Calculated properties

compound & system & theory & remark & result \\
\hline
(101)-oriented alpha-cristobalite SiO$_2$ with 4.9 Q3 Si-OH surface sites per nm² & band of the O-H stretch of OH bonded to Si (one mode per cell) at the reacting site after the step O-H* + MoOCl4 → O-MoOCl3* + HCl, computational cell 1.6 nm² in area & rev-vdW-DF2 & the product may have lower forms & d$_{avg}$ of the bonds involved in the stretching mode 0.973 Å \\
otherwise H-terminated Si(110) & band of the As-H stretch of AsH2 bonded to Si (one mode per cell) at the reacting site after the step AsH3(g) → AsH2* + H* (at two bonded surface atoms (bare Si and bare Si)), computational cell 1.3 nm² in area & r²SCAN+rVV10 & the product may have lower forms & d$_{avg}$ of the bonds involved in the stretching mode 1.515 Å; Cartesian IFC between the bonded atoms in the bond direction 17.1 eV/Å² \\